{"compound": "(0001)-oriented Te surface", "space_group": "P3_121, #152", "system": "6.0 Å thick film", "experimental value": "Te (P3121): ionisation energy 4.9 eV (sum of gap and electron affinity)", "method": "r2SCAN", "ionization potential [eV]": 5.85}
{"compound": "Sc2F3Br3", "system": "substitutional Se on the Br site in a sheet, 1 out of 12", "method": "r2SCAN+rVV10", "remark": "doubtful", "ionization potential [eV]": 6.09}